formula, space group, functional, "near-Fermi-level density of states (DOS, window half-width ≈ 0.4 eV) [states/eV per atom]"
CuInSnSe4, Imma, optB88-vdW, 0.328
Ti4InN2Se, "Amm2, orthorhombic", r2SCAN, 0.505